Simulation summary

## SrCo2Ga2 (space group I4/mmm), (100) slab, 6.2 Å thick film
DFT-r2SCAN results
work function: 3.46 eV

## Na2TaVSe4 (space group P-6m2), (11-20) slab, 5.2 Å thick film
r2SCAN+D3(BJ)-ATM results
calculated band gap: 0.00 eV

## RbICl (space group P-1), (100) slab, 9.1 Å thick film
DFT-r2SCAN results
ionization potential: 5.61 eV

## Zn2In2O5 (space group R3m), (11-20) slab, 6.9 Å thick film
DFT-r2SCAN results
surface energy: 0.99 J/m²

## Nb2MoGa2 (space group P4/mbm), O_i^{0} center, 30 atoms per supercell
DFT-HSE06 results
density of states within about 0.4 eV of the Fermi level: 0.321 states/eV per atom

## RbLiH2Cl4 (space group I222)
DFT-HSE06 results
volume: 24.0 Å³ per atom

## Mn2Co2Ni5 (space group C2/m)
DFT-PBEsol results
formation energy: 0.02 eV per atom

## Sc2InS, (11-20) film, about 9 Å thick (on the ordered crystal's own axes)
DFT-r2SCAN results
density of states within about 0.2 eV of the Fermi level: 0.690 states/eV per atom

## Sr2RuZnO6 (space group C2/m), K_Sr center, 1/8 substitution
PBEsol+DMFT results
largest lasting moment of a d shell in the paramagnet: 1.504 μB
largest instantaneous moment of a d shell: 2.127 μB

## Ru2Co3NiAl6 (space group Pmmm), Ni_Ru^{0} center, 24 atoms per supercell
DFT-HSE06 results
density of states within about 0.4 eV of the Fermi level: 0.223 states/eV per atom

## Fe4Co3Mn (space group Pmmm)
DFT-r2SCAN results
net magnetic moment: 2.48 μB per atom

## NaBa2Ta3O9 (space group P-3m1), B_i^{0} center, 30 atoms per supercell
TASK results
density of states within about 0.4 eV of the Fermi level: 0.174 states/eV per atom

## RhCo2Ni (space group P3m1)
DFT-HSE06 results
net magnetic moment: 1.29 μB per atom

## Ag3Cu7 (space group P4mm)
MEAM (force field) results
volume: 13.3 Å³ per atom

## Sr2Ca6Ir (space group Fm-3m), Pd_Ir center, 1/4 substitution
optB88-vdW results
density of states within about 0.4 eV of the Fermi level: 0.922 states/eV per atom

## Fe7Co (space group R-3m), V_Fe^{0} center (site 4 of 4), 32-atom supercell, Co-rich conditions
DFT (LDA) results
remark: doubtful: it includes the strain energy of another functional's geometry
formation energy: 3.12 eV